DFT results

DFT-r2SCAN run on rhombohedral In2Zn2Mg2Sr in R-3m, no. 166 finished: bulk modulus = 44 GPa